[HSE06] 4H-silicon carbide, interstitial N atom complexed with an interstitial N atom, 4H polytype, charge -1, spin 1/2, about C1 symmetry, nucleus: C with 4 Si at 1.83 to 1.96 Å, 2.3 Å from the atom with the most spin (remark: this charge is never the stable one): smallest-magnitude principal value of the ¹³C hyperfine tensor = 65.7 MHz, ¹³C hyperfine tensor eigenvalue with the second-largest absolute value = 66.7 MHz, largest-magnitude principal value of the ¹³C hyperfine tensor = 101 MHz, part of the ¹³C hyperfine constant a_iso due to core-electron spin polarization = -11.7 MHz
[HSE06] diamond (carbon), interstitial N atom, charge 0, spin 1/2, about C2v symmetry, nucleus: C with 1 N at 1.27 Å and 2 C at 1.42 Å, with the most spin: smallest-magnitude principal value of the ¹³C hyperfine tensor = 7.96 MHz, ¹³C hyperfine tensor eigenvalue with the second-largest absolute value = 8.69 MHz, largest-magnitude principal value of the ¹³C hyperfine tensor = 258 MHz, part of the ¹³C hyperfine constant a_iso due to core-electron spin polarization = -99.1 MHz